formula	space group	case	theory	result
ScTiO	#129	(110) surface, 4.4 Å thin film	DFT (PBEsol)	surface energy σ 1.40 J/m^2
Ag2In2Te3Se	C2	-	DFT (r2SCAN)	ρ 5.798 g/cm^3; mean nearest-neighbor separation 2.703 angstrom; unit-cell parameter a 14.07 angstrom; unit cell dimension b 6.443 angstrom; cell length c 6.405 angstrom; conventional unit-cell parameter β 116.5 degrees
Ba2Bi	#139	-	rev-vdW-DF2	density of states within about 0.4 eV of the Fermi energy 0.645 states/eV per atom
TaGe	#198	(001) surface, 12.7 Å thin film	MS-B86bl	theoretical VBM–CBM gap 0.00 eV
YScAg4	P4/mmm	-	PET-OMAD-S (machine-learned potential)	E_form -0.33 eV per atom
NaBC	#194	(11-20) surface, 4.2 Å thin film	PET-MAD-S 1.6 (machine-learned potential)	surface energy σ 1.83 J/m^2
AlIn2Ga3As2Sb4	#21	-	DFT (PBEsol)	atomic volume 22.6 Å^3/atom
Ir5Rh	#38	-	hybrid DFT (HSE06)	theoretical VBM–CBM gap 0.00 eV